Task: estimate the GGA-PBE result for Y₂Te₃ [P3̄m1].
Answer: enthalpy of formation -1.38 eV atom⁻¹

Task: estimate the HSEsol result for CsScSn₂Te₆ [P1].
Answer: volume per atom 39.0 A^3/atom

Task: estimate the r²SCAN result for Cs₂GeI₂Br₄ [I4/mmm].
Answer: net magnetization 0.00 Bohr magnetons per atom

Q: What does r²SCAN+rVV10 give for MoO3 [P31m]?
A: The net magnetization is 0.00 Bohr magnetons per atom.

Task: estimate the the learned potential PET-MAD, at its own relaxed structure and not DFT's result for Sr₂La₃As₄ [P6₃/mcm].
Answer: MLIP-relaxed volume 29.00 A^3/atom, formation energy from a machine learning potential at its own optimized geometries -1.489 eV atom⁻¹ and MLIP energy above competing phases (MLIP-relaxed structures) 111 meV per atom

Task: estimate the r²SCAN+rVV10 result for LiAg₂VO₄ [P4̄2c].
Answer: volume per atom 12.8 A^3/atom

Q: What does HSE give for Rb2TiBr4F2 [I4/mmm]?
A: The calculated band gap is 2.70 eV.

Q: What does GGA-PBE give for Ti₃MoC₂Se₂ [P3m1]?
A: The volume per atom is 13.6 A^3/atom.